- AlH(CH3)I adsorbed on Al/Sc-terminated Al3Sc(111): rev-vdW-DF2 (remark: some starts fell apart, so it may be short-lived) shortest bond between an Al atom of the adsorbate and an Al atom of the surface 2.62 Å, d(Al_ads–Sc_surf), shortest 2.87 Å, d(H_ads–Al_surf), shortest 1.85 Å, d(H_ads–Sc_surf), shortest 2.10 Å, d(I_ads–Sc_surf), shortest 3.09 Å, Al-C bond length of the adsorbed species 1.96 Å
- gas-phase silylation reaction NbBr5 + SiH4 → Nb(SiH3)Br4 + HBr: ωB97M-V//ωB97X-D3(BJ) (remark: not checked against measurements) activation enthalpy at 298 K relative to the separated reactants on the singlet surface 107.1 kJ mol⁻¹
- low quartz (silicon(IV) oxide), interstitial Na: HSE06 (remark: a lower state may be missing; this method missed its lab check on levels) PL FWHM (300 K, hole capture, initial charge 0) 1.14 eV
- W (wolfram) [Im-3m, No. 229], in tension along [100], other stresses relaxed: RPBE (remark: the same calculation in r2SCAN missed its lab check) ideal tensile strength (first maximum of the true stress) 27.6 GPa
- reaction Ru(C2H5)Cp(CO)2(g) → Ru(s) + 3/2 C2H4(g) + 2 C2H2(g) + 2 CO(g): RPBE//rev-vdW-DF2 (remark: this method missed its lab check, putting depositions too far uphill) electronic contribution to the reaction energy 6.04 eV, Gibbs free energy of reaction at 200 °C and 1 bar partial pressure of each gas 2.27 eV, Gibbs free energy of reaction at 300 °C and 1 bar partial pressure of each gas 1.57 eV, Gibbs free energy of reaction at 400 °C and 1 bar partial pressure of each gas 0.87 eV
- aqueous [WO2(C2HO4)(C2H2O4)(OH)(H2O)], distorted octahedral, singlet, ligand bound by 2 carboxyl O, protonated at carboxyl O ×3; ligand, in any protonation state: oxalate: B3LYP-D4/C-PCM with no outer waters shortest W–O(carboxyl) bond length 2.054 Å, longest W–O(carboxyl) bond length 2.382 Å, shortest bond length from W to oxo 1.718 Å, longest bond length from W to oxo 1.754 Å, tungsten–hydroxide bond length 1.895 Å, W–O(H2O) bond length 2.225 Å
- the reaction Si3H8* → SiH3SiH2* + SiH3* on Si-terminated ZrSi2(021) (axes c < a < b): RPBE//rev-vdW-DF2 (remark: the saddle is mainly another motion than the bond's breaking) E_TS relative to the gas-phase reactant 0.58 eV
- gaseous TiF3(OH), name: trifluoro(hydroxo)titanium: ωB97M-V without VV10//ωB97X-D3(BJ) permanent dipole moment (PDM) 2.42 D